Formula & Symmetry & Method & Theoretical VBM–CBM gap [eV] \\
\hline
rhombohedral AlAsSeZn & R3m, No. 160 & DD-RSH-CAM with spin-orbit coupling & 2.8 \\